Task: estimate the SevenNet-l3i5 (machine-learned potential) result for NdScAs in I4/mmm, No. 139.
Answer: ΔHf -1.00 eV atom⁻¹

Q: What does r²SCAN give for Cs₂HgSe₂ in C2/m, No. 12?
A: The a-axis length is 16.18 Å, the b lattice parameter is 5.705 Å, the c-axis length is 4.800 Å, the ρ_calc is 4.689 g/cm^3, the average nearest-neighbor distance is 2.952 Å and the lattice parameter β (conventional cell) is 93.86 deg.